First-principles data

crystal & symmetry & system & method & remark & result \\
\hline
ferroelectric orthorhombic HfO2 & - & F_{O}-C_{O} associate, charge 0, spin 1/2, on the O site with 3 Hf at a mean 2.10 Å and the O site with 4 Hf at a mean 2.18 Å, about C1 symmetry, nucleus: Hf with 6 O at 2.07 to 2.30 Å and 1 C at 2.23 Å, 2.23 Å from the atom with the most spin & PBEsol on HSE06 geometries & this charge is never the stable one; the electron may be partly the host's own & net spin on the atom (in its Voronoi cell) 0.041 electrons \\
hexagonal La2O3 & No. 164 & O_{i}-Ge_{La} associate, charge 0, spin 1/2, about C1 symmetry, nucleus: La with 8 O at 2.39 to 2.82 Å, 2.82 Å from the atom with the most spin, mean of 2 alike & r2SCAN on HSE06 geometries & this charge is never the stable one & net spin on the atom (in its Voronoi cell) -0.007 electrons \\
wurtzite AlN & P63mc & Au on Al's site, charge +1, spin 3/2, about C3v symmetry, nucleus: Al with 4 N at 1.87 to 1.89 Å, 3.17 Å from the atom with the most spin, mean of 6 alike & DFT-HSE06 & - & net spin on the atom (in its Voronoi cell) 0.006 electrons; net s spin on the atom (in its PAW sphere) -0.001 electrons; net p spin on the atom (in its PAW sphere) -0.002 electrons; net d spin on the atom (in its PAW sphere) 0.004 electrons \\
zinc-blende SiGe & - & Mn_{Si}, an ordered alloy, charge -2, spin 5/2, about Td symmetry, nucleus: Ge with 3 Si at 2.37 Å and 1 Mn at 2.46 Å, 2.46 Å from the atom with the most spin, mean of 4 alike & DD-PBE0 on HSE06 geometries & - & net spin on the atom (in its Voronoi cell) 0.034 electrons \\